First-principles data

According to the study of adsorption in HSE06 (starting from r²SCAN+rVV10's structures), a (1 1 1)-oriented fcc Cu surface has an adsorption energy of H by HSE06 of -0.27 eV, an adsorption energy of Cl by HSE06 of -1.01 eV and an adsorption energy of H less that of Cl by HSE06 of 0.74 eV.
At the the study of adsorption in HSE06 (starting from r²SCAN's structures) level, a (11-21)-oriented ErMgAu surface (space group P-62m, #189) shows an adsorption energy of H by HSE06 of -0.95 eV.
At the the study of adsorption in HSE06 (starting from r²SCAN's structures) level, the (001) surface of stannite Cu2CdGeSe4 (space group I-42m) (slab: large) shows an adsorption energy of H by HSE06 of 1.203 eV.
According to the study of adsorption in HSE06 (starting from r²SCAN's structures), the (010) surface of wurtzite-stannite Cu2ZnGeS4 (space group Pmn21) has an adsorption energy of H by HSE06 of 1.17 eV.